First-principles data

At the TM level, TaMo3S6Se2 [P-6m2, #187] shows a D(E) averaged from about 0.4 eV below to about 0.4 eV above E_F of 0.203 states/eV per atom.